α-VIr, uniaxially strained by -1.5% along [100] / SG4 / mean Fermi velocity 2.631 10⁵ m/s / energy relative to the unstrained cell 2.725 meV/atom / uniaxial stress, positive in tension -4.559 GPa
Al1 Mo1 Nb1 W1 [P4mm, #99] / DFT-PBEsol (remark: doubtful) / mean Fermi velocity 2.828 10⁵ m/s
La2 Ru1 Se1 [P4/mmm, #123] / mBEEF (remark: doubtful) / mean Fermi velocity 2.832 10⁵ m/s
Ag2 In1 Sr1 [F-43m, #216] / rSCAN (remark: doubtful) / mean Fermi velocity 6.323 10⁵ m/s